First-principles data

Q: What does transition-state theory on RPBE//r2SCAN+rVV10 give for the reaction N-H* + N-Ti(NH2)3* → (N)2Ti(NH2)2* + NH3 (condensation; following N-H* + TiCl4 → N-TiCl3* + HCl and then N-TiCl3* + NH3 → N-TiCl2(NH2)* + HCl and then N-TiCl2(NH2)* + NH3 → N-TiCl(NH2)2* + HCl and then N-TiCl(NH2)2* + NH3 → N-Ti(NH2)3* + HCl; the grafted Ti is bonded to one NH and one NH2 of the surface) on AlN (10$\bar{1}$0) facet with one Al–NH$_{2}$ bond per top Al and one N–H bond per top N (simulation box cross-sectional area: 0.93 nm2) (remark: not checked against measurements)?
A: The log_10 of the elementary rate constant k in s⁻¹ for passage over the barrier at T = 100 °C is 3.0, the log_10 of the elementary rate constant k in s⁻¹ for passage over the barrier at T = 200 °C is 4.9, the log_10 of the elementary rate constant k in s⁻¹ for passage over the barrier at T = 300 °C is 6.1 and the log_10 of the elementary rate constant k in s⁻¹ for passage over the barrier at T = 400 °C is 6.9.

Q: What does transition-state theory on rev-vdW-DF2//r2SCAN+rVV10 give for the reaction Si-N-H* + WF6 → Si-N-WF5* + HF (next cycle's ligand exchange; following N-H* + SiCl4 → N-SiCl3* + HCl and then N-SiCl3* + NH3 → N-SiCl2(NH2)* + HCl and then N-SiCl2(NH2)* + NH3 → N-SiCl(NH2)2* + HCl and then N-SiCl(NH2)2* + NH3 → N-Si(NH2)3* + HCl; the grafted Si is bonded to one NH of the surface) on β-Si$_{3}$N$_{4}$(0001) with NH$_{2}$ at 6.0 × 10¹⁴ cm⁻² and NH at 6.0 × 10¹⁴ cm⁻² (simulation box cross-sectional area: 1.50 nm2) (remark: r2SCAN+rVV10 missed its lab check on barriers)?
A: The log_10 k(300 °C) for barrier crossing by the adsorbed reactant (k in s⁻¹) is 5.4 and the log_10 k(400 °C) for barrier crossing by the adsorbed reactant (k in s⁻¹) is 6.5.

Task: estimate the transition-state theory on r2SCAN+rVV10 result for the reaction O-V(NMe2)3* + H2O → O-V(NMe2)2(OH)* + HNMe2 (co-reactant's ligand exchange; following O-H* + V(NMe2)4 → O-V(NMe2)3* + HNMe2; the grafted V is bonded to one O of the surface) on α-cristobalite SiO$_{2}$(101) surface with a single-silanol density of 4.9 nm⁻² (slab model with a 1.63 nm² lateral cell) (remark: this method missed its lab check on barriers; the products lie above the transition state; the reference surface isn't in its lowest form; the reference surface relaxed to a lower form).
Answer: base-10 logarithm of the rate constant (s⁻¹) at 400 °C, with the adsorbed state as the initial state 10.3

Q: What does transition-state theory on r2SCAN+rVV10 give for the reaction CH3* + H* → CH4(g) (recombinative desorption) at two bonded surface atoms (Ga-CH3 and N-H) on otherwise clean GaN(10$\bar{1}$0) at ε$_{∥}$ = +1.5% (slab model with a 1.35 nm² lateral cell) (remark: this method missed its lab check on barriers)?
A: The log10 of the rate coefficient for crossing the barrier, in s⁻¹, at 700 °C is 1.6, the log10 of the rate coefficient for crossing the barrier, in s⁻¹, at 900 °C is 3.6 and the log10 of the rate coefficient for crossing the barrier, in s⁻¹, at 1100 °C is 5.1.

Q: What does transition-state theory on RPBE//r2SCAN+rVV10 give for the ligand transfer O* + TiF4 → O-TiF3* + F*, which hands F to a top Al atom (originally bonded to 3 O) on clean amorphous Al$_{2}$O$_{3}$ surface (periodic surface cell, 1.11 nm² in area) (remark: not checked against measurements; a higher saddle may lie on the way; one patch of a glass that a learned potential made)?
A: The base-10 logarithm of the forward rate constant in s⁻¹ at 150 °C, with the adsorbed state as the initial state is 4.2, the base-10 logarithm of the forward rate constant in s⁻¹ at 250 °C, with the adsorbed state as the initial state is 5.8 and the base-10 logarithm of the forward rate constant in s⁻¹ at 350 °C, with the adsorbed state as the initial state is 6.9.

Q: What does transition-state theory on HSE06-D3(BJ)//r2SCAN+rVV10 give for the reaction O-H* + AlMe2(OiPr) → O-AlMe(OiPr)* + CH4 (first ligand exchange) on wurtzite-phase ZnO(0001) ALD starting surface with 5.6 bridging hydroxyls (OH) per nm² (slab model with a 1.08 nm² lateral cell) (remark: r2SCAN+rVV10 missed its lab check on barriers; the polar slab has an unscreened field)?
A: The log10(k/s⁻¹) from an intermediate at 100 °C is -1.4, the log10(k/s⁻¹) from an intermediate at 200 °C is 1.6, the log10(k/s⁻¹) from an intermediate at 300 °C is 3.5 and the log10(k/s⁻¹) from an intermediate at 400 °C is 4.9.

Task: estimate the transition-state theory on HSE06-D3(BJ)//r2SCAN+rVV10 with a CCSD(T) cluster correction result for the reaction NH2* → NH* + H* (decomposition of an adsorbed fragment; the group's H moves to a surface C atom that is two bonds from its site) at two neighbouring top atoms (C-NH2 and bare C) on otherwise H-terminated (111) face of diamond (simulation box cross-sectional area: 0.88 nm2) (remark: r2SCAN+rVV10 missed its lab check on barriers).
Answer: log_10 of the elementary rate constant k in s⁻¹ for passage over the barrier at T = 700 °C 5.8, log_10 of the elementary rate constant k in s⁻¹ for passage over the barrier at T = 900 °C 7.0 and log_10 of the elementary rate constant k in s⁻¹ for passage over the barrier at T = 1100 °C 7.9